First-principles data

NH4K5Zn4Sn5S17 in I-4m2 / r²SCAN+rVV10 / 5p orbital population per Sn atom (occupied states) 1.7 / VBM-referenced center of mass of the occupied Sn 5p partial DOS -4.45 eV / 2p orbital population per N atom (occupied states) 4.2 / VBM-referenced center of mass of the occupied N 2p partial DOS -10.07 eV / 1s orbital population per H atom (occupied states) 0.4 / VBM-referenced center of mass of the occupied H 1s partial DOS -10.07 eV
trigonal La6Ag2Zn in No. 164 / r²SCAN / unscreened intraband plasma energy 3.09 eV / lowest unscreened intraband plasma energy over electric-field directions 2.86 eV / lowest plasmon energy 10.56 eV / plasmonic FOM (−Re ε/Im ε) at 633 nm 0.51 / solar absorptance of an opaque sample 34 % / visible light transmittance of a 10 nm film 24 %
KIrCl2F4 in P42/mcm / r²SCAN shifted to the HSE06 gap / index of refraction at 589 nm for light polarized perpendicular to the c-axis 2.29 / RI at 589 nm (along c) 1.70
orthorhombic CaRhPd in No. 74 / r²SCAN / shear modulus 50.6 GPa / Young's modulus of elasticity 133 GPa / Poisson's ratio ν 0.31 / mass density 7.62 g cm⁻³ / hydrostatic bulk modulus 119 GPa / universal anisotropy index A^U 0.41